| Crystal | System | Functional | Remark | Log10 of the uptake rate on Ru(0001) over that on Ta2O5 (150 °C) |
|---|---|---|---|---|
| bare Ru(0001) versus amorphous Ta2O5 with 4.7 OH per nm² | initial uptake of bis(ethylcyclopentadienyl)ruthenium after the inhibitor acetylacetone (enol) (100 Pa; a layer with a one-molecule gap in each cell wherever it stays), precursor at 10 Pa | transition-state theory on r2SCAN+rVV10 (no better than guessing on published processes) | this method missed its lab check on sticking probabilities; first steps on ideal surfaces, not a film's selectivity; one patch of a glass that a learned potential made; the slab has a lower form; this approach missed its lab check on selectivity; uptake on Ru(0001) may be too high | 22.2 |